First-principles data

- 4H polytype of SiC (P6₃mc) with magnesium substituted for 2.78% of its carbon atoms (1.3×10²¹ dopants per cm³), periodic array of neutral dopants, site beside 4 Si (quasi-cubic), at the undoped r2SCAN lattice, site symmetry 1, no spin-orbit coupling: r2SCAN (remark: not checked against measurements; another form is close in energy, and other methods may prefer it) ΔEV on doping (host-core aligned) -0.129 eV, fraction of spectral weight preserved at the valence band edge 86 %, projection of the VBM state onto Mg 0.2 %, dopant-induced CB edge shift (host-core reference) 0.164 eV, retained spectral weight at the conduction band minimum (CBM) 65 %, CBM weight on Mg 1.7 %
- cubic BN (F-43m) doped with C on 6.25% of the N sites (5.3×10²¹ cm⁻³), regularly spaced neutral dopants, constrained to the pristine r2SCAN cell, no SO coupling: LAK on r2SCAN geometries (remark: not checked against measurements) ΔEV on doping (host-core aligned) 0.572 eV, fraction of spectral weight preserved at the valence band edge 85 %, projection of the VBM state onto C 14 %, dopant-induced CB edge shift (host-core reference) 0.218 eV, retained spectral weight at the conduction band minimum (CBM) 99 %, CBM weight on C 1.8 %
- 3C polytype of SiC (F-43m) with sulfur substituting for 3.12% of the carbon at a dopant density of 1.5×10²¹ cm⁻³, regularly spaced neutral dopants, constrained to the pristine r2SCAN cell, no SO coupling: r2SCAN (remark: not checked against measurements) ΔEV on doping (host-core aligned) -0.112 eV, fraction of spectral weight preserved at the valence band edge 99 %, projection of the VBM state onto S 1.7 %, dopant-induced CB edge shift (host-core reference) -0.181 eV, retained spectral weight at the conduction band minimum (CBM) 99 %, CBM weight on S 3.1 %
- Ge-doped GaP (F-43m, 6.25% of Ga sites substituted, 1.5×10²¹ cm⁻³), regularly spaced neutral dopants, constrained to the pristine r2SCAN cell, no SO coupling: LAK on r2SCAN geometries (remark: not checked against measurements; its carriers are neither clearly free nor bound) ΔEV on doping (host-core aligned) -0.064 eV, fraction of spectral weight preserved at the valence band edge 99 %, projection of the VBM state onto Ge 1.0 %, spin splitting at the top of the valence band (E_minority − E_majority) 0.020 eV
- Al_Cd-doped wurtzite CdS (P63mc, 2.78% of Cd sites, 5.5×10²⁰ cm⁻³), neutral dopants in a periodic supercell, lattice constants fixed at the undoped r2SCAN+rVV10 values, without SOC: TASK on r2SCAN geometries (remark: not checked against measurements) ΔEV on doping (host-core aligned) -0.038 eV, fraction of spectral weight preserved at the valence band edge 91 %, projection of the VBM state onto Al 0.0 %, dopant-induced CB edge shift (host-core reference) -0.083 eV, retained spectral weight at the conduction band minimum (CBM) 99 %, CBM weight on Al 0.9 %
- F-43m BP host with tin incorporated at 1.56% of the boron lattice positions (6.7×10²⁰ cm⁻³), regularly spaced neutral dopants, constrained to the pristine r2SCAN cell, no SO coupling: TASK on r2SCAN geometries (remark: not checked against measurements) ΔEV on doping (host-core aligned) 0.014 eV, fraction of spectral weight preserved at the valence band edge 97 %, projection of the VBM state onto Sn 1.7 %, dopant-induced CB edge shift (host-core reference) -0.070 eV, retained spectral weight at the conduction band minimum (CBM) 97 %, CBM weight on Sn 2.8 %
- MgZnO2 (Pmc21) with Nb on 12.5% of the Mg sites (2.6×10²¹ cm⁻³), ordered alloy, periodic array of neutral dopants, at the undoped r2SCAN lattice, no spin-orbit coupling: HSE06 on r2SCAN geometries (remark: not checked against measurements) ΔEV on doping (host-core aligned) -0.154 eV, fraction of spectral weight preserved at the valence band edge 90 %, projection of the VBM state onto Nb 0.6 %, dopant-induced CB edge shift (host-core reference) -0.363 eV, retained spectral weight at the conduction band minimum (CBM) 87 %, CBM weight on Nb 8.7 %
- 2H-MoS₂ (space group P63/mmc) with V replacing 3.12% of the Mo atoms (5.8×10²⁰ cm⁻³), layered bulk, neutral dopants in a periodic supercell, undoped r2SCAN+rVV10 lattice parameters, without SOC: TASK on r2SCAN+rVV10 geometries (remark: not checked against measurements) ΔEV on doping (host-core aligned) 0.077 eV, fraction of spectral weight preserved at the valence band edge 96 %, projection of the VBM state onto V 5.2 %, dopant-induced CB edge shift (host-core reference) 0.028 eV, retained spectral weight at the conduction band minimum (CBM) 98 %, CBM weight on V 1.2 %
- F-43m InSb host with silicon incorporated at 3.12% of the antimony lattice positions (4.5×10²⁰ cm⁻³), neutral dopants in a periodic supercell, lattice constants fixed at the undoped r2SCAN+rVV10 values, without SOC: HSE06 on r2SCAN geometries (remark: not checked against measurements) ΔEV on doping (host-core aligned) 0.060 eV, fraction of spectral weight preserved at the valence band edge 99 %, projection of the VBM state onto Si 1.5 %, dopant-induced CB edge shift (host-core reference) 0.043 eV, retained spectral weight at the conduction band minimum (CBM) 100 %, CBM weight on Si 1.3 %
- 2H-WS2 (P63/mmc) with Se on 1% of the S sites (3.7×10²⁰ cm⁻³), bulk layered crystal, periodic array of neutral dopants, at the undoped r2SCAN+rVV10 lattice, no spin-orbit coupling: r2SCAN on r2SCAN+rVV10 geometries (remark: not checked against measurements) ΔEV on doping (host-core aligned) -0.001 eV, fraction of spectral weight preserved at the valence band edge 100 %, projection of the VBM state onto Se 0.2 %, dopant-induced CB edge shift (host-core reference) -0.005 eV, retained spectral weight at the conduction band minimum (CBM) 100 %, CBM weight on Se 0.4 %
- Sc-doped InGaZnO₄ (R3m, 11.1% of In sites substituted, 1.4×10²¹ cm⁻³), host crystal with unmixed Ga and Zn layers at its undoped r2SCAN lattice constants, regularly spaced neutral dopants, without spin-orbit effects: r2SCAN (remark: not checked against measurements) ΔEV on doping (host-core aligned) 0.001 eV, fraction of spectral weight preserved at the valence band edge 99 %, projection of the VBM state onto Sc 0.1 %, dopant-induced CB edge shift (host-core reference) 0.128 eV, retained spectral weight at the conduction band minimum (CBM) 97 %, CBM weight on Sc 0.8 %
- InSb (F-43m) with As on 3.12% of the Sb sites (4.5×10²⁰ cm⁻³), periodic array of neutral dopants, at the undoped r2SCAN+rVV10 lattice, no spin-orbit coupling: TASK on r2SCAN geometries (remark: not checked against measurements) ΔEV on doping (host-core aligned) -0.020 eV, fraction of spectral weight preserved at the valence band edge 99 %, projection of the VBM state onto As 1.3 %, dopant-induced CB edge shift (host-core reference) -0.082 eV, retained spectral weight at the conduction band minimum (CBM) 97 %, CBM weight on As 2.0 %
- BAs (F-43m) with Sn on 1.56% of the B sites (5.7×10²⁰ cm⁻³), periodic array of neutral dopants, at the undoped r2SCAN lattice, no spin-orbit coupling: HSE06 on r2SCAN geometries (remark: not checked against measurements) ΔEV on doping (host-core aligned) -0.002 eV, fraction of spectral weight preserved at the valence band edge 98 %, projection of the VBM state onto Sn 1.6 %, dopant-induced CB edge shift (host-core reference) -0.078 eV, retained spectral weight at the conduction band minimum (CBM) 98 %, CBM weight on Sn 3.2 %
- anatase TiO₂ (I41/amd) doped with Ge on 6.25% of the Ti sites (1.8×10²¹ cm⁻³), regularly spaced neutral dopants, constrained to the pristine r2SCAN cell, no SO coupling: TASK on r2SCAN geometries (remark: not checked against measurements) ΔEV on doping (host-core aligned) 0.021 eV, fraction of spectral weight preserved at the valence band edge 99 %, projection of the VBM state onto Ge 0.0 %, dopant-induced CB edge shift (host-core reference) 0.070 eV, retained spectral weight at the conduction band minimum (CBM) 89 %, CBM weight on Ge 0.0 %
- InGaZnO₄ (R3m) with [Tl_Ga] = 7.7×10²⁰ cm⁻³ (6.25% of all Ga sites), host crystal with unmixed Ga and Zn layers at its undoped r2SCAN lattice constants, regularly spaced neutral dopants, without spin-orbit effects: r2SCAN (remark: not checked against measurements) ΔEV on doping (host-core aligned) 0.017 eV, fraction of spectral weight preserved at the valence band edge 97 %, projection of the VBM state onto Tl 0.1 %, dopant-induced CB edge shift (host-core reference) -0.099 eV, retained spectral weight at the conduction band minimum (CBM) 97 %, CBM weight on Tl 5.5 %
- F-43m GaP host with sulfur incorporated at 1.56% of the phosphorus lattice positions (3.9×10²⁰ cm⁻³), regularly spaced neutral dopants, constrained to the pristine r2SCAN cell, no SO coupling: r2SCAN (remark: not checked against measurements) ΔEV on doping (host-core aligned) -0.031 eV, fraction of spectral weight preserved at the valence band edge 98 %, projection of the VBM state onto S 0.5 %, dopant-induced CB edge shift (host-core reference) -0.038 eV, retained spectral weight at the conduction band minimum (CBM) 91 %, CBM weight on S 2.7 %
- InAlP₂ in the P-4m2 structure with 3.12% substitution of Al by Mg (3.4×10²⁰ cm⁻³), non-SOC calculation, ordered alloy host at its undoped r2SCAN lattice constants, periodic neutral impurity array: r2SCAN (remark: not checked against measurements) ΔEV on doping (host-core aligned) 0.035 eV, fraction of spectral weight preserved at the valence band edge 96 %, projection of the VBM state onto Mg 0.2 %, dopant-induced CB edge shift (host-core reference) 0.023 eV, retained spectral weight at the conduction band minimum (CBM) 99 %, CBM weight on Mg 0.1 %
- 2H-MoTe2 (P63/mmc) with F on 6.25% of the Te sites (1.6×10²¹ cm⁻³), bulk layered crystal, periodic array of neutral dopants, at the undoped r2SCAN+rVV10 lattice, site symmetry 3m, no spin-orbit coupling: TASK on r2SCAN+rVV10 geometries (remark: not checked against measurements; another form is close in energy, and other methods may prefer it) ΔEV on doping (host-core aligned) -0.102 eV, fraction of spectral weight preserved at the valence band edge 83 %, projection of the VBM state onto F 0.4 %, spin splitting at the top of the valence band (E_minority − E_majority) 0.080 eV